According to r2SCAN, Sr4SnO6 in R-3c has a distance to the convex hull of 25 meV atom⁻¹, a cohesive energy per atom of 5.24 eV atom⁻¹, a theoretical density of 5.51 g/cm^3 and a ΔE_f with SOC of -2.737 eV atom⁻¹. At the r2SCAN with spin–orbit coupling level, free carriers (electrons) in brookite TiO2 in Pbca shows a thermopower at 300 K for a doping level of 1e+18 cm⁻³ of -593 uV/K, a thermopower at 300 K for a doping level of 1e+19 cm⁻³ of -395 uV/K, a thermopower at 300 K for a doping level of 1e+20 cm⁻³ of -203 uV/K and a thermopower at 300 K for a doping level of 1e+21 cm⁻³ of -54 uV/K. According to r2SCAN+rVV10 and r2SCAN, SrAg2SnSe2S2 in C2 has a maximum thickness-shear electromechanical coupling coefficient k² of 3.8 %, a maximum clamped-film piezoelectric constant e_31,f of 0.41 C m⁻² and a maximum energy harvesting figure of merit of 1.4 GPa. According to r2SCAN, M-type GdTaO4 in C2/c has an RMS atomic displacement (O, a axis, 298 K) of 0.079 Å, a u_rms(O) along b at 298 K of 0.077 Å and an rms thermal displacement of O atoms parallel to c at 298 K of 0.079 Å. At the r2SCAN+rVV10 level, Bi3SeS3 in P2_1/m shows an enthalpy of formation of -0.31 eV atom⁻¹. At the HSE06 with spin–orbit coupling level, free carriers (electrons) in Ca2Sb2O2Se3 in C2/m shows a maximum power factor divided by relaxation time at 300 K with a Seebeck coefficient magnitude of at least 100 μV/K of 9.1 ×10¹⁰ W/(m K² s) and a maximum power factor divided by relaxation time at 600 K with a Seebeck coefficient magnitude of at least 100 μV/K of 53 ×10¹⁰ W/(m K² s). According to r2SCAN+rVV10, 1T-TiTe2 in P-3m1 (at 300 K) has a median heat-carrier speed in the least thermally conductive direction of 0.96 km/s and a τ_median of heat carriers along the axis of smallest κ of 52 ps. According to r2SCAN, CuPtF6 in P-1 (at 300 K) has a percentage ratio of third-order to harmonic forces under classical thermal sampling of 18, a percentage contribution of four-phonon processes to the scattering of heat-carrying phonons of 9 and a 100 × κ_C/(κ_P + κ_C) of 13. At the r2SCAN level, YMgScS4 in Imma shows a high-frequency dielectric constant ε_∞ of 5.33, an ε_0 − ε_∞ of 7.77, a refractive index of 2.31, a birefringence δ of 0.053, a sub-bandgap reflectance of 0.157 and an electronic contribution to the polarizability of 22.9 Å³ per formula unit. At the HSE06 with spin–orbit coupling level, LiAlB14 in Imma shows an undoped a-axis Seebeck coefficient at 900 K of -716 uV/K, a Seebeck tensor component S_bb at 900 K without doping of -358 uV/K and an undoped thermopower at 900 K with ∇T along c of -162 uV/K. At the r2SCAN+U level, RbVBP2O8(OH) in P2_1/c (remark: without LO-TO splitting) shows a highest-frequency Γ mode without LO–TO splitting of 3770 cm⁻¹. According to HSE06, the Si 2p3/2 level in fluorite-type CoSi2 in Fm-3m has a binding energy below the Fermi energy of 99.23 eV.